At the DD-r2SCAN level, Ge at the Si position next to B at the C position in 4H-SiC (global-minimum configuration found for each charge state) (remark: not checked against measurements) shows a lowest eigenvalue of the elastic dipole tensor in charge state -1, with the Fermi level at the VBM (positive for lattice expansion) of 10.1 eV, an intermediate principal value of the elastic dipole tensor (positive = expansive) for charge state -1, Fermi level at the VBM of 10.6 eV and a P_max(q = -1, EF = E_VBM), largest eigenvalue of the elastic dipole tensor (positive = expansion) of 14.7 eV. According to r²SCAN, Sc at the Hf position next to C at the O position in ferroelectric orthorhombic HfO2 (global-minimum configuration found for each charge state) (remark: not checked against measurements) has a lowest eigenvalue of the elastic dipole tensor in charge state -1, with the Fermi level at the VBM (positive for lattice expansion) of -1.0 eV, an intermediate principal value of the elastic dipole tensor (positive = expansive) for charge state -1, Fermi level at the VBM of 14.7 eV and a P_max(q = -1, EF = E_VBM), largest eigenvalue of the elastic dipole tensor (positive = expansion) of 17.0 eV. According to HSE, Sc at the Al position next to Ge at the Al position in AlN (global-minimum configuration found for each charge state) (remark: not checked against measurements) has a lowest eigenvalue of the elastic dipole tensor in charge state +1, with the Fermi level at the VBM (positive for lattice expansion) of 7.4 eV, an intermediate principal value of the elastic dipole tensor (positive = expansive) for charge state +1, Fermi level at the VBM of 8.7 eV and a P_max(q = +1, EF = E_VBM), largest eigenvalue of the elastic dipole tensor (positive = expansion) of 13.1 eV. At the r²SCAN level, interstitial Sn in alpha-quartz GeO2 (P3121, #152) (lowest-energy state along the hop path) (remark: not checked against measurements) shows a lowest eigenvalue of the elastic dipole tensor in charge state +2, with the Fermi level at the VBM (positive for lattice expansion) of 1.6 eV, an intermediate principal value of the elastic dipole tensor (positive = expansive) for charge state +2, Fermi level at the VBM of 5.4 eV and a P_max(q = +2, EF = E_VBM), largest eigenvalue of the elastic dipole tensor (positive = expansion) of 13.2 eV.